First-principles data

Compound, Space group, Case, Functional, Remark, Total magnetic moment per atom [μB/atom], lab value
AgInFe4O8, F-43m, -, DFT (PBEsol), not the ground state; doubtful, 1.2, -
Mn2AsPS6, -, "free-standing 2D crystal, +1.5% biaxial strain in its plane", HSE06 hybrid DFT, -, 0.8, -
RhCo, R-3m, -1.5% biaxial strain in the (0001) plane, DFT (PBE), -, 1.1, -
BaFe2P2O8, P-1, "+2.4% uniaxial strain along [010], other dimensions held", LDA+U, -, 0.6, -
SbFeO3, R3c, -0.5% biaxial strain in the (0001) plane, DFT (PBEsol), -, 0.0, -
TiV2NbO8, Pm, +2.25% shear strain between [010] and [100], DFT (PBE), -, 0.2, -
Fe2Pt3PdNi2, Pmm2, "-2.4% uniaxial strain along [001], other dimensions held", DFT-LDA, -, 1.1, -
WCo3, Pmmm, spins ferromagnetic, r2SCAN meta-GGA, -, 0.8, -
Eu2AgCuP2, P-6m2, -, SCAN, -, 2.3, -
ordered TiCl1.5Br1.5, -, "free-standing 2D crystal, +2% biaxial strain in its plane", DFT (PBEsol), -, 0.2, -
LiCrSSe, R3m, -, mBJ, -, 0.8, -
CoFe, Cmmm, -0.5% uniaxial strain along [001], SCAN, -, 2.3, unstrained CoFe (Pm-3m): saturation moment per atom 2.4 μB (nearly complete atomic order)
Fe6Co5Ni, Cmmm, -1% biaxial strain in the (001) plane, DFT (PBEsol), -, 2.1, -
Fe2AsCl, -, free-standing 2D crystal, DFT (PBEsol), -, 1.2, -
spinel CdCr2S4, Fd-3m, -, DFT (PBE), -, 0.9, saturation moment per atom 0.843 μB (spinel)
CrTiCN, P4/mmm, -2% uniaxial strain along [100], DFT-LDA, not the ground state, 0.3, -